Crystal	Theory	Remark	Activation barrier with respect to the separately adsorbed reactants [eV]
step from cyclo[CCH2CH2CHCHCH2CH2CH]* and O* (initial state) to cyclo[CCCH2CH2CHCHCH2CH2]* and OH* (final state) on the Ir(100) facet	rev-vdW-DF2	this method missed its lab check	0.31